Q: What does r²SCAN+rVV10 give for NaMg2Bi2 [No. 164]?
A: The atomic volume is 29.8 Å3/atom.

Experimentally, BaTiO3 (P63/mmc) has a density of 5.806 g/cm³ (hexagonal). Experimentally, BaTiO3 (tetragonal, P4mm) has a smallest direct gap of 3.13 eV (single crystal, 298 K, from k^2 extrapolation, optical absorption edge) and a band gap of 3.3 eV.
Q: What does DFT-HSE06 give for 6H-barium metatitanate?
A: The calculated min. direct gap is 3.36 eV, the bandgap calculated with spin–orbit coupling (SOC) is 3.36 eV, the crystal density is 5.92 g/cm³ and the energy relative to the most stable decomposition products is 5 meV per atom.

Task: estimate the r²SCAN+rVV10 result for MoB2S4 [P-3m1].
Answer: net magnetization 0.00 μB/atom

Task: estimate the r²SCAN+rVV10 result for CuGaSiP2S [No. 144].
Answer: bulk modulus B_0 96 GPa

Q: What does HSE06, with r²SCAN's spin-orbit correction give for GaSbSe [No. 62] (wavelength: 980, thickness: 1000, diameter: 20, bias: 1, gap: HSE06, bands: hse06)?
A: The calculated absorber energy bandgap (E_g) in the photodiode is 1.31 eV.

Q: What does Boltzmann equation in r²SCAN+rVV10, with Mo's mass set to 183.8 give for ordered MoSe1.5S0.5 [No. 187] (temperature: 300, mass of: Mo, mass: 183.8)?
A: The relative coherence contribution to the lattice thermal conductivity at 300 K (BTE, r2SCAN, one element's mass changed) is 0.07 %, the 4-phonon to total scattering rate ratio τ_4ph⁻¹/τ_tot⁻¹ for heat-carrying modes with one element's mass rescaled (phonon BTE, r2SCAN, 300 K) is 1.9 %, the κ-weighted median phonon MFP at 300 K with mass substitution on one element (Boltzmann transport, r2SCAN meta-GGA) is 135.8 nm, the lattice thermal conductivity along the a axis at 300 K from the Boltzmann transport equation in r2SCAN with the atomic mass of one element changed is 52.30 W/m·K, the b-axis lattice thermal conductivity at 300 K (BTE, r2SCAN) with the atomic mass of one element changed is 52.30 W/m·K and the κ_ph ∥ c (300 K, phonon BTE, DFT-r2SCAN, modified mass for one element) is 1.18 W/m·K.

Q: What does phonons alone in r²SCAN, at 300 K give for Ag3Zn5Al3 [P3m1]?
A: The r2SCAN electron mean free path at 300 K is 12.4 nm.

Task: estimate the DFT-PBEsol result for the (131) ZnZr4N6 surface [No. 12].
Answer: ionization potential (IP) 4.25 eV

When PbZrO3 (orthorhombic (I), Pbam) is measured, the bulk modulus is 154 GPa (Birch-Murnaghan fit with K' fixed at 4, high-pressure X-ray diffraction).
Task: estimate the r²SCAN+rVV10 result for rhombohedral lead(II) zirconate [No. 160].
Answer: bulk modulus B_0 136 GPa

Task: estimate the r²SCAN+rVV10 result for Ag2Sn [No. 164].
Answer: modulus of rigidity (G) 19 GPa and Young's modulus 52 GPa

Task: estimate the DFT-r2SCAN result for Mg2PbN [No. 63].
Answer: net magnetization 0.00 μB/atom

Q: What does DFT-r2SCAN give for the (0001) surface of Tc5Si3 [P63/mcm]?
A: The work function φ is 4.20 eV.

Q: What does Meep, on r²SCAN+U give for epsilon-titanium(II) oxide?
A: The wire-grid polarization extinction ratio (PER) at 365 nm is 25.6 dB and the wire-grid pass-axis transmission (365 nm) is 66 %.

Q: What does DFT-HSE06 give for CaTa3ON5 [No. 63]?
A: The net magnetization is 0.00 μB/atom.

Q: What does DFT-r2SCAN give for Ba2Fe4OS5 [Pmc21]?
A: The crystal density is 4.36 g/cm³ and the atomization energy per atom is 4.69 eV atom⁻¹.

Q: What does DFT-r2SCAN give for Cs2Cl [No. 139] (spin-orbit: if heavy)?
A: The line resistivity at 8 nm linewidth and 300 K (square cross-section, r2SCAN with any spin-orbit coupling correction) is 41.8 μΩ cm.

Q: What does DFT-r2SCAN give for Rb3C6F2 [No. 164]?
A: The energy width ΔE of the transparent range above the lowest plasmon resonance is 1.28 eV, the width of the energy window where the principal components of Re ε differ in sign is 1.15 eV, the C* is 85, the L* value is 64, the red–green coordinate a* is 19 and the colour coordinate b* is 83.

Task: estimate the DFT-r2SCAN result for nickel monophosphide [No. 194].
Answer: bulk modulus B_0 179 GPa

Q: What does DFT-HSE06 give for SrSn2S3 [No. 44]?
A: The calculated min. direct gap is 0.72 eV and the bandgap calculated with spin–orbit coupling (SOC) is 0.67 eV.

Q: What does r²SCAN with the gap of HSE06, with independent particles give for bismuth oxytelluride [No. 164]?
A: The Im(ñ) of the film at 365 nm is 2.34 and the 365 nm refractive index (RI) of the film is 3.44.

Task: estimate the DFT-r2SCAN result for the (311) spinel cadmium aluminum oxide surface (remark: may be polar).
Answer: γ_surf 1.47 J m-2

Task: estimate the DFT-r2SCAN result for SmAl2C2 [Pnma].
Answer: crystal density 5.82 g/cm³, energy relative to the most stable decomposition products 241 meV per atom and electronic DOS g(E_F) 0.40 per eV per atom

Task: estimate the DFT-r2SCAN result for the (100) surface of Cs4GaAlSb2Te2 [C2].
Answer: ionization potential (IP) 2.73 eV

Q: What does isotropic Eliashberg theory in PBEsol give for ScZr2N3 [No. 164]?
A: The isotropic Eliashberg T_c is 4.7 K.